First-principles data

r²SCAN+rVV10 gives rearranged OH-terminated amorphous InGaZnO4 after adsorption of 6.9 HF/nm² (A = 1.16 nm² per surface cell) (remark: a rebuilt layer, which a real surface needn't reach; from a provisional projection; one patch of a glass that a learned potential made) a mean F-Zn ICOHP (added F bonded to 1 Zn) of -1.50 eV and a mean F-Zn bond order ICOBI (added F bonded to 1 Zn) of 0.16.